Simulation summary

CoSe2Cl2 (P2/m) was studied in r²SCAN+rVV10, where its total magnetic moment per atom equals 0.00 Bohr magnetons per atom.
Within r2SCAN, Ho2AlGe2 (P4/mbm) (remark: 4f moments left out) is found to have a total magnetic moment per atom of 0.00 Bohr magnetons per atom.
Within anisotropic Eliashberg theory in r²SCAN, La2CH (R-3m, no. 166) is found to have an anisotropic Eliashberg T_c (r2SCAN) of 0.9 K.
Within r²SCAN+rVV10 with independent particles and HSE06's gap, at long wavelengths, GeAsSe (C2/m, no. 12) (gap: HSE06, wavelength: 589, thickness: 500) is found to have a long-wavelength refractive index (IPA) of 2.85 and a static birefringence Δn (IPA) of 0.338.